DFT results

- clean Cu(111), reaction [C4H3S]* + Ru(tmm)(CO)3 → [C4H3S]Ru(tmm)(CO)2* + CO (Ru(tmm)(CO)3 = tricarbonyl(trimethylenemethane)ruthenium) at a full inhibitor layer of thiophene (bound by thiophene → C4H3S* + ½ H2; 4.7 per nm²), less one molecule per cell,, 1.48 nm² supercell: r2SCAN+rVV10 (remark: an unconfirmed saddle) Bader charge of the reacting S atom at the transition state 0.15 e, Bader charge of the reacting Ru atom at the transition state 0.83 e, Bader charge of the reacting C atom at the transition state 1.12 e
- Si(100)-2×1:H, with a single H on every dimer atom, reaction Si-H* + MoO2Cl2 → Si-(MoO2Cl2·H)*, 1.18 nm² supercell, gas pressure 10 Pa: transition-state theory on rev-vdW-DF2//r2SCAN+rVV10 (remark: this method missed its lab check on sticking probabilities; a lower, reacted state exists; with estimated vibrations) Arrhenius activation energy of the reaction from the adsorbed state (250 °C) 0.63 eV, log10 of the rate constant of the reaction from the adsorbed state in s⁻¹ (250 °C) 6.0, log10 of the reverse rate constant in s⁻¹ (250 °C) 5.3, log10 of the forward rate per site in s⁻¹, ignoring the reverse reaction (250 °C) -3.7